Relaxed structures from a DFT study of La substituting for Hf at the (-111) twin boundary in monoclinic HfO2

They can include metastable forms and reference structures, such as a clean host or a free molecule. Learned potentials proposed many of the starting structures, and made any amorphous part.

A periodic cell (Hf119LaO240, charge -1), relaxed in r2SCAN:
360
Lattice="10.2331 -6.5272 0 9.9524 6.5272 0 3.0351 1.2752 31.4417" pbc="T T T"
O 8.829 -4.953 0.469
O 5.325 1.575 0.47
O 12.053 1.575 0.47
O 2.44 0.944 0.83
O 9.168 0.944 0.831
O 15.896 0.944 0.83
O 4.081 -2.494 1.055
O 10.809 -2.494 1.056
O 7.304 4.033 1.056
O 13.785 -0.338 1.25
Hf 10.737 -4.704 1.311
O 7.057 -0.338 1.251
Hf 7.232 1.823 1.312
Hf 13.961 1.823 1.312
O 10.281 6.189 1.25
Hf 2.34 -1.143 1.521
Hf 9.067 -1.143 1.523
Hf 15.795 -1.143 1.522
Hf 5.854 -1.832 1.926
Hf 12.582 -1.832 1.926
Hf 9.079 4.694 1.924
O 7.776 -2.701 2.023
O 14.503 -2.701 2.022
Hf 4.054 1.784 2.037
Hf 10.783 1.783 2.037
Hf 17.511 1.783 2.035
O 11 3.826 2.022
O 4.267 -0.378 2.368
O 10.994 -0.378 2.369
O 17.723 -0.378 2.367
O 12.302 -3.851 2.618
O 8.798 2.676 2.618
O 15.526 2.676 2.618
O 9.521 -4.666 2.935
O 6.016 1.862 2.937
O 12.744 1.86 2.937
O 2.059 -0.689 3.576
O 8.786 -0.689 3.578
O 15.514 -0.689 3.576
O 6.009 -1.526 3.963
O 12.737 -1.526 3.963
O 9.233 5 3.961
O 3.815 1.574 4.205
O 10.544 1.575 4.205
O 17.272 1.575 4.204
Hf 3.996 -0.613 4.495
Hf 10.722 -0.613 4.496
Hf 17.45 -0.614 4.492
O 10.564 -2.653 4.607
O 7.06 3.875 4.609
O 13.788 3.874 4.608
Hf 12.515 -3.57 4.766
Hf 9.011 2.958 4.766
Hf 15.738 2.958 4.766
Hf 9.271 -4.211 4.937
Hf 5.766 2.315 4.94
Hf 12.495 2.315 4.94
O 11.22 -5.098 5.108
O 7.715 1.43 5.108
O 14.443 1.429 5.108
Hf 7.526 -0.602 5.193
Hf 14.253 -0.602 5.192
Hf 10.752 5.923 5.189
O 7.757 -2.794 5.498
O 14.486 -2.794 5.498
O 10.981 3.733 5.498
O 5.536 0.289 5.694
O 12.263 0.289 5.697
O 18.992 0.289 5.69
O 2.721 -0.505 6.081
O 9.449 -0.503 6.084
O 16.176 -0.502 6.079
O 12.304 -3.107 6.75
O 8.8 3.417 6.75
O 15.526 3.42 6.75
O 9.502 -3.936 7.116
O 5.998 2.593 7.121
O 12.725 2.592 7.12
O 7.276 -0.826 7.338
O 14.004 -0.826 7.336
O 10.501 5.7 7.334
Hf 7.513 -3.02 7.649
Hf 14.24 -3.022 7.65
O 3.818 1.47 7.746
O 17.273 1.472 7.746
Hf 10.737 3.506 7.652
O 10.548 1.471 7.756
Hf 5.766 0.583 7.91
Hf 12.493 0.582 7.91
Hf 19.224 0.579 7.894
Hf 2.522 -0.081 8.088
Hf 9.248 -0.081 8.093
Hf 15.973 -0.077 8.084
O 4.47 -0.973 8.214
O 11.199 -0.975 8.215
O 17.922 -0.972 8.208
Hf 11.007 -3.009 8.336
Hf 7.506 3.52 8.338
Hf 14.23 3.519 8.337
O 11.251 -5.2 8.636
O 7.744 1.327 8.642
O 14.464 1.329 8.641
O 9.022 -2.099 8.847
O 15.75 -2.094 8.848
O 12.247 4.431 8.848
O 6.218 -2.918 9.225
O 12.946 -2.925 9.226
O 9.443 3.615 9.224
O 5.556 1.015 9.89
O 12.288 1.008 9.903
O 19.024 1.006 9.875
O 2.759 0.203 10.27
O 9.491 0.197 10.268
O 16.205 0.213 10.264
O 10.765 -3.227 10.473
O 7.259 3.292 10.473
O 13.992 3.296 10.476
Hf 11.007 -5.426 10.793
Hf 7.497 1.107 10.802
Hf 14.21 1.099 10.803
O 7.308 -0.93 10.867
O 14.023 -0.934 10.853
O 10.533 5.594 10.888
Hf 9.253 -1.815 11.045
Hf 15.974 -1.816 11.03
Hf 12.478 4.71 11.047
Hf 6.007 -2.461 11.226
Hf 12.73 -2.477 11.231
Hf 9.234 4.04 11.238
O 7.956 -3.374 11.353
O 14.689 -3.37 11.369
O 11.197 3.146 11.35
Hf 4.271 1.121 11.502
Hf 10.999 1.117 11.511
Hf 17.736 1.117 11.464
O 4.488 -1.07 11.774
O 11.211 -1.07 11.777
O 17.937 -1.077 11.758
O 12.506 -4.5 12.021
O 9.018 2.009 12.008
O 15.729 2.03 12.028
O 6.211 1.181 12.375
O 12.96 1.188 12.412
O 19.669 1.209 12.356
O 9.023 -1.361 13.032
O 15.715 -1.301 12.998
O 12.264 5.149 13.037
O 6.245 -2.183 13.363
O 12.941 -2.177 13.37
O 9.473 4.303 13.351
O 4.028 0.882 13.628
O 10.763 0.889 13.639
O 17.462 0.903 13.573
Hf 4.269 -1.279 13.948
Hf 10.976 -1.271 13.945
Hf 17.675 -1.301 13.912
O 7.25 3.198 13.89
O 10.732 -3.31 13.978
O 14.017 3.198 13.976
Hf 15.943 2.317 14.103
Hf 12.672 -4.177 14.184
Hf 9.194 2.357 14.189
Hf 5.979 1.649 14.412
Hf 19.394 1.648 14.385
Hf 12.715 1.663 14.454
O 11.445 -5.731 14.64
Hf 7.803 -1.299 14.647
Hf 14.513 -1.335 14.625
O 7.944 0.8 14.613
Hf 11.024 5.216 14.631
O 14.703 0.823 14.742
O 14.559 -3.495 14.862
O 11.089 3.034 14.876
O 17.757 3.051 14.915
O 19.28 -0.423 14.957
O 5.865 -0.453 15.166
O 12.578 -0.464 15.196
O 16.388 -1.232 15.488
O 9.713 -1.044 15.519
O 12.957 5.488 15.509
O 12.404 -3.483 16.24
O 8.928 3.04 16.242
O 6.168 2.436 16.305
O 9.61 -4.384 16.398
O 12.897 2.467 16.355
O 17.257 0.835 16.544
O 15.613 3.536 16.544
O 11 4.869 16.827
O 7.774 -1.655 16.865
O 14.353 -1.679 16.858
O 4.355 0.611 17.013
O 11.053 0.674 16.989
Hf 14.474 -3.843 17.108
Hf 17.586 2.738 17.13
Hf 10.943 2.755 17.112
Hf 5.841 -0.849 17.32
La 19.211 -0.421 17.327
Hf 12.546 -0.694 17.358
Hf 15.865 -0.304 17.483
Hf 9.244 -0.245 17.519
Hf 12.527 6.214 17.513
O 7.288 0.599 17.732
Hf 11.04 -3.858 17.772
O 13.967 0.632 17.822
Hf 7.49 2.666 17.776
Hf 14.203 2.708 17.845
O 10.748 -1.696 18.034
O 21.029 0.683 18
O 17.313 -1.685 18.094
O 13.943 4.835 18.13
O 13.039 -4.547 18.442
O 9.4 1.821 18.391
O 16.103 1.825 18.421
O 18.897 2.709 18.702
O 5.471 2.766 18.726
O 12.156 2.829 18.763
O 6.183 -1.44 19.294
O 12.89 -1.416 19.295
O 9.371 4.976 19.385
O 8.987 -0.603 19.634
O 15.67 -0.569 19.686
O 12.241 5.93 19.705
O 11.151 -3.639 19.958
O 7.653 2.857 19.977
O 14.377 2.873 20.006
Hf 10.95 -1.484 20.233
Hf 17.669 -1.499 20.247
O 17.895 0.56 20.217
O 4.436 0.569 20.314
O 11.15 0.573 20.275
Hf 14.165 5.053 20.276
Hf 12.686 -5.067 20.455
Hf 15.898 1.447 20.487
Hf 9.182 1.462 20.486
Hf 5.69 2.131 20.666
Hf 12.408 2.135 20.69
Hf 19.149 2.127 20.662
O 13.97 -3.526 20.92
Hf 7.455 -1.497 20.901
Hf 14.175 -1.494 20.904
O 17.196 2.988 20.897
Hf 10.657 5.032 20.904
O 10.457 2.978 20.967
O 7.221 0.678 21.212
O 13.93 0.694 21.232
O 20.669 0.693 21.205
O 9.427 -2.375 21.447
O 16.156 -2.381 21.464
O 12.655 4.141 21.481
O 12.221 -1.54 21.814
O 15.472 4.979 21.826
O 8.706 5.018 21.853
O 9.397 0.929 22.48
O 16.134 0.937 22.477
O 2.665 0.96 22.472
O 18.921 1.809 22.846
O 5.471 1.807 22.858
O 12.194 1.809 22.87
O 7.687 -1.294 23.072
O 14.406 -1.289 23.068
O 10.903 5.242 23.085
O 11.145 -3.586 23.444
Hf 7.447 0.894 23.363
Hf 14.175 0.898 23.37
Hf 20.904 0.896 23.356
O 7.645 2.937 23.448
O 14.374 2.939 23.454
Hf 9.19 -2.701 23.629
Hf 15.917 -2.7 23.629
Hf 12.408 3.832 23.633
Hf 12.44 -2.045 23.794
Hf 8.935 4.485 23.805
Hf 15.669 4.48 23.804
O 10.486 -1.159 23.999
O 17.206 -1.159 24.018
O 13.711 5.373 23.992
Hf 3.949 0.889 24.051
Hf 10.679 0.886 24.062
Hf 17.413 0.883 24.062
O 13.95 -3.45 24.367
O 10.443 3.073 24.374
O 17.175 3.072 24.37
O 5.94 -0.032 24.585
O 12.666 -0.032 24.586
O 19.391 -0.022 24.589
O 8.73 0.837 24.961
O 15.463 0.839 24.961
O 22.187 0.84 24.955
O 9.393 -3.187 25.622
O 16.121 -3.193 25.624
O 12.617 3.343 25.627
O 12.204 -2.361 25.981
O 8.699 4.168 25.99
O 15.428 4.166 25.985
O 4.187 1.103 26.213
O 10.917 1.102 26.22
O 17.645 1.105 26.223
Hf 14.182 -3.243 26.528
O 7.669 -1.205 26.545
O 14.398 -1.205 26.545
Hf 10.676 3.285 26.531
Hf 17.405 3.284 26.531
O 10.893 5.324 26.544
Hf 5.706 -0.336 26.745
Hf 12.436 -0.339 26.747
Hf 19.163 -0.336 26.748
Hf 8.945 0.343 26.938
Hf 15.674 0.344 26.938
Hf 12.169 6.872 26.934
O 6.975 1.219 27.137
O 13.704 1.22 27.135
O 20.433 1.221 27.136
Hf 10.687 -3.259 27.185
Hf 7.18 3.268 27.187
Hf 13.909 3.269 27.188
O 10.46 -1.073 27.46
O 17.187 -1.072 27.462
O 13.684 5.457 27.459
O 12.66 -4.155 27.764
O 9.154 2.371 27.767
O 15.882 2.372 27.767
O 15.451 -3.302 28.143
O 11.947 3.226 28.145
O 18.677 3.225 28.143
O 12.681 -1.013 28.684
O 19.41 -1.012 28.685
O 15.904 5.515 28.684
O 8.731 0.021 29.082
O 15.458 0.022 29.083
O 11.954 6.549 29.08
O 10.924 -3.053 29.32
O 7.419 3.474 29.322
O 14.147 3.475 29.323
Hf 10.642 -0.87 29.619
Hf 17.37 -0.87 29.619
Hf 13.865 5.658 29.618
O 4.122 1.199 29.706
O 10.85 1.199 29.706
O 17.579 1.199 29.706
Hf 12.363 -4.467 29.9
Hf 8.859 2.06 29.902
Hf 15.587 2.06 29.902
Hf 5.557 2.653 30.112
Hf 12.285 2.653 30.114
Hf 19.014 2.653 30.113
Hf 7.179 -0.913 30.278
Hf 13.907 -0.913 30.28
Hf 10.403 5.615 30.279
O 7.028 1.16 30.434
O 13.755 1.16 30.435
O 20.485 1.16 30.434
O 13.833 -3.072 30.566
O 10.328 3.455 30.567
O 17.056 3.455 30.566
O 9.204 -1.721 30.878
O 15.932 -1.72 30.878
O 12.427 4.81 30.88
O 11.958 -0.711 31.106
O 18.686 -0.711 31.105
O 15.182 5.817 31.105

A periodic cell (Hf119LaO240, charge -1), relaxed in r2SCAN:
360
Lattice="10.2331 -6.5272 0 9.9524 6.5272 0 3.0351 1.2752 31.4417" pbc="T T T"
O 1.637 0.682 0.035
O 8.403 0.695 0.026
O 15.117 0.698 0.003
O 10.021 -2.76 0.265
O 13.135 3.73 0.322
O 6.505 3.779 0.252
O 13.003 -0.608 0.423
Hf 9.951 -4.964 0.523
Hf 6.451 1.55 0.527
Hf 13.184 1.565 0.528
O 9.48 5.925 0.455
O 6.319 -0.556 0.562
Hf 15.011 -1.414 0.726
Hf 11.495 5.118 0.748
Hf 8.286 -1.397 0.764
Hf 5.077 -2.121 1.007
Hf 11.8 -2.095 1.126
Hf 8.284 4.433 1.127
O 13.721 -2.966 1.217
Hf 3.267 1.513 1.238
Hf 10.002 1.52 1.238
Hf 16.729 1.522 1.249
O 10.205 3.558 1.231
O 7.017 -2.969 1.254
O 3.494 -0.645 1.539
O 10.221 -0.638 1.567
O 16.938 -0.64 1.568
O 11.523 -4.113 1.819
O 8.01 2.411 1.817
O 14.755 2.412 1.798
O 8.744 -4.944 2.143
O 5.224 1.624 2.132
O 11.961 1.57 2.138
O 8.034 -0.949 2.8
O 14.735 -0.948 2.767
O 11.239 5.579 2.775
O 5.239 -1.793 3.152
O 11.966 -1.785 3.16
O 8.459 4.74 3.161
O 3.038 1.303 3.397
O 9.767 1.311 3.402
O 16.495 1.314 3.407
Hf 3.246 -0.885 3.671
Hf 9.955 -0.875 3.706
Hf 16.68 -0.872 3.694
O 9.795 -2.918 3.8
O 6.287 3.616 3.806
O 13.011 3.607 3.794
Hf 11.744 -3.834 3.965
Hf 8.236 2.693 3.962
Hf 14.969 2.717 3.95
Hf 8.5 -4.472 4.14
Hf 4.993 2.055 4.132
Hf 11.726 2.051 4.136
O 10.451 -5.361 4.314
O 6.94 1.164 4.296
O 13.674 1.171 4.293
Hf 6.744 -0.875 4.38
Hf 13.482 -0.857 4.388
Hf 9.988 5.659 4.391
O 6.992 -3.055 4.694
O 13.715 -3.058 4.687
O 10.213 3.469 4.691
O 4.765 0.028 4.886
O 11.496 0.028 4.9
O 18.224 0.027 4.892
O 8.684 -0.77 5.29
O 15.405 -0.765 5.273
O 11.915 5.748 5.269
O 11.533 -3.357 5.942
O 8.036 3.154 5.942
O 14.76 3.157 5.941
O 8.734 -4.19 6.314
O 5.233 2.33 6.306
O 11.962 2.327 6.311
O 6.506 -1.093 6.527
O 13.236 -1.088 6.531
O 9.738 5.434 6.531
Hf 6.746 -3.281 6.844
Hf 13.476 -3.284 6.836
Hf 9.98 3.243 6.84
O 3.055 1.206 6.927
O 16.511 1.209 6.934
O 9.787 1.207 6.954
Hf 5.004 0.316 7.08
Hf 11.731 0.318 7.104
Hf 18.458 0.319 7.089
Hf 1.762 -0.347 7.278
Hf 8.483 -0.342 7.289
Hf 15.211 -0.336 7.282
O 3.712 -1.237 7.409
O 10.437 -1.235 7.43
O 17.165 -1.233 7.408
Hf 10.239 -3.271 7.532
Hf 6.739 3.255 7.52
Hf 13.467 3.253 7.532
O 10.482 -5.462 7.819
O 6.979 1.065 7.821
O 13.701 1.064 7.834
O 14.99 -2.357 8.022
O 11.49 4.158 8.043
O 8.253 -2.354 8.05
O 12.189 -3.205 8.411
O 8.683 3.343 8.41
O 15.406 3.343 8.419
O 11.537 0.743 9.101
O 4.809 0.765 9.069
O 18.257 0.774 9.074
O 2.007 -0.067 9.439
O 8.711 -0.042 9.476
O 15.451 -0.044 9.45
O 9.998 -3.482 9.667
O 6.502 3.028 9.657
O 13.229 3.021 9.673
O 6.533 -1.191 10.048
Hf 6.723 0.846 9.989
Hf 13.455 0.833 10.005
Hf 20.172 0.829 9.971
O 9.789 5.329 10.031
O 13.27 -1.199 10.059
Hf 15.254 -2.069 10.215
Hf 11.723 4.449 10.247
Hf 8.476 -2.073 10.253
Hf 11.957 -2.713 10.402
Hf 8.485 3.81 10.399
Hf 15.196 3.805 10.415
O 13.932 -3.613 10.618
O 10.438 2.887 10.575
O 17.146 2.894 10.571
Hf 10.254 0.849 10.695
Hf 16.997 0.839 10.693
Hf 3.534 0.856 10.654
O 17.284 -1.302 10.877
O 13.664 5.186 10.946
O 10.416 -1.32 10.963
O 11.752 -4.799 11.139
O 8.234 1.778 11.202
O 14.976 1.757 11.212
O 5.469 0.928 11.591
O 12.208 0.889 11.629
O 18.944 0.934 11.594
O 15.175 -1.45 12.102
O 11.443 4.927 12.24
O 8.209 -1.611 12.254
O 12.02 -2.555 12.502
O 8.683 4.085 12.566
O 15.404 4.117 12.56
O 3.252 0.583 12.73
O 9.948 0.643 12.787
O 16.756 0.657 12.816
O 13.179 2.983 13.11
Hf 13.414 5.002 13.137
Hf 11.845 -4.541 13.178
O 9.919 -3.595 13.208
Hf 10.162 -1.532 13.16
Hf 16.984 -1.521 13.159
Hf 8.376 2.07 13.244
O 6.436 2.958 13.158
Hf 15.123 2.095 13.251
Hf 5.164 1.368 13.677
Hf 11.901 1.425 13.692
Hf 18.622 1.398 13.697
La 13.741 -1.629 13.825
Hf 7.002 -1.572 13.898
O 7.166 0.588 13.923
O 20.624 0.564 13.939
Hf 10.245 4.936 13.891
O 13.925 0.785 14.104
O 13.515 -4.064 14.247
O 10.139 2.724 14.153
O 16.865 2.75 14.178
O 5.061 -0.694 14.375
O 18.574 -0.697 14.378
O 11.656 -0.612 14.375
O 8.896 -1.3 14.733
O 12.15 5.222 14.719
O 15.867 -1.275 14.797
O 5.313 2.257 15.517
O 18.778 2.248 15.556
O 12.025 2.274 15.553
O 8.076 3.243 15.791
O 14.8 3.292 15.83
O 11.577 -3.192 15.875
O 6.96 -1.93 16.096
O 10.186 4.587 16.082
O 13.751 -1.996 16.28
O 3.539 0.323 16.293
O 10.245 0.368 16.284
O 17.043 0.392 16.296
Hf 13.58 -4.106 16.387
Hf 10.084 2.437 16.382
Hf 16.825 2.45 16.386
Hf 18.448 -1.132 16.526
Hf 4.988 -1.144 16.552
Hf 11.73 -1.133 16.566
Hf 15.18 -0.541 16.744
Hf 8.42 -0.532 16.761
Hf 11.648 5.979 16.754
O 6.441 0.327 16.923
O 13.174 0.324 16.925
O 19.9 0.324 16.937
Hf 10.133 -4.123 17.046
Hf 6.621 2.388 17.029
Hf 13.361 2.385 17.029
O 16.598 -1.955 17.367
O 9.845 -1.939 17.367
O 13.067 4.557 17.359
O 12.045 -5.03 17.582
O 8.534 1.514 17.6
O 15.283 1.508 17.583
O 4.631 2.461 17.975
O 11.319 2.527 17.984
O 18.06 2.557 17.987
O 8.567 4.844 18.522
O 15.283 4.852 18.534
O 12.038 -1.645 18.558
O 8.118 -0.833 18.916
O 14.864 -0.834 18.919
O 11.352 5.687 18.907
O 10.329 -3.92 19.211
O 6.827 2.611 19.217
O 13.55 2.597 19.2
Hf 10.093 -1.724 19.482
Hf 16.831 -1.735 19.472
O 17.042 0.315 19.545
Hf 13.321 4.789 19.47
O 3.571 0.305 19.567
O 10.297 0.318 19.558
Hf 11.843 -5.338 19.718
Hf 8.331 1.199 19.721
Hf 15.068 1.189 19.712
Hf 4.85 1.871 19.906
Hf 11.573 1.872 19.907
Hf 18.305 1.875 19.909
O 13.122 -3.782 20.1
Hf 6.605 -1.751 20.134
Hf 13.333 -1.744 20.131
O 9.616 2.742 20.135
O 16.346 2.739 20.122
Hf 9.828 4.777 20.122
O 6.364 0.433 20.459
O 13.097 0.435 20.458
O 19.829 0.434 20.454
O 8.585 -2.635 20.698
O 15.315 -2.64 20.688
O 11.814 3.889 20.688
O 18.128 -1.801 21.046
O 14.619 4.71 21.047
O 11.393 -1.807 21.058
O 8.55 0.701 21.714
O 15.282 0.707 21.711
O 22.008 0.718 21.716
O 4.62 1.565 22.097
O 11.354 1.562 22.09
O 18.082 1.561 22.089
O 6.842 -1.537 22.304
O 13.574 -1.537 22.299
O 10.072 4.992 22.3
Hf 13.334 0.65 22.596
Hf 6.604 0.651 22.598
Hf 20.062 0.651 22.595
O 10.304 -3.835 22.685
O 6.804 2.692 22.676
O 13.532 2.69 22.685
Hf 8.351 -2.945 22.862
Hf 15.078 -2.944 22.853
Hf 11.574 3.583 22.855
Hf 11.602 -2.293 23.028
Hf 8.103 4.232 23.019
Hf 14.827 4.234 23.022
O 9.644 -1.402 23.232
O 16.379 -1.404 23.22
O 12.869 5.127 23.22
Hf 3.111 0.644 23.294
Hf 9.842 0.64 23.288
Hf 16.571 0.637 23.287
O 13.109 -3.696 23.601
O 9.611 2.827 23.596
O 16.34 2.826 23.597
O 5.094 -0.278 23.814
O 11.83 -0.28 23.816
O 18.558 -0.28 23.814
O 7.895 0.599 24.186
O 14.625 0.587 24.191
O 21.346 0.599 24.194
O 15.284 -3.439 24.845
O 11.784 3.083 24.846
O 18.519 3.085 24.857
O 11.368 -2.607 25.217
O 7.871 3.913 25.204
O 14.595 3.912 25.208
O 10.086 0.85 25.444
O 16.814 0.85 25.444
O 3.347 0.861 25.454
O 6.838 -1.458 25.748
Hf 13.344 -3.488 25.758
O 13.566 -1.454 25.774
Hf 9.847 3.035 25.754
Hf 16.571 3.035 25.75
O 10.067 5.077 25.757
Hf 11.602 -0.589 25.979
Hf 18.334 -0.591 25.968
Hf 14.829 5.937 25.97
Hf 8.119 0.081 26.16
Hf 14.848 0.088 26.166
Hf 11.331 6.623 26.168
Hf 9.845 -3.49 26.428
O 6.143 0.965 26.356
O 12.876 0.966 26.371
O 19.592 0.972 26.395
Hf 6.354 3.007 26.392
Hf 13.082 3.014 26.401
O 9.636 -1.324 26.699
O 16.362 -1.334 26.674
O 12.855 5.203 26.673
O 11.809 -4.383 27.013
O 8.33 2.112 26.982
O 15.059 2.116 26.988
O 14.628 -3.547 27.361
O 11.126 2.984 27.364
O 17.841 2.982 27.366
O 11.848 -1.272 27.917
O 18.596 -1.303 27.891
O 15.085 5.26 27.9
O 7.893 -0.255 28.272
O 14.647 -0.244 28.313
O 11.137 6.288 28.3
O 6.599 3.205 28.53
O 13.341 3.219 28.537
O 10.034 -3.289 28.61
Hf 16.549 -1.179 28.829
O 16.768 0.897 28.839
Hf 13.049 5.404 28.824
Hf 9.811 -1.096 28.881
O 3.292 0.948 28.912
O 10.033 0.943 28.912
Hf 8.042 1.793 29.112
Hf 14.774 1.809 29.12
Hf 21.497 1.809 29.13
Hf 18.173 2.239 29.281
Hf 4.733 2.391 29.325
Hf 11.484 2.398 29.328
Hf 13.09 -1.173 29.498
Hf 9.598 5.32 29.483
Hf 16.294 5.382 29.528
O 6.207 0.91 29.645
O 12.957 0.912 29.631
O 19.681 0.865 29.651
O 13.019 -3.325 29.771
O 9.524 3.184 29.775
O 16.346 3.206 29.775
O 15.125 -2.001 30.097
O 11.623 4.537 30.083
O 17.876 -0.972 30.299
O 11.162 -0.942 30.332
O 14.36 5.579 30.307
O 8.371 -1.538 30.377
O 7.573 2.562 31.111
O 14.318 2.601 31.097
O 21.026 2.582 31.12
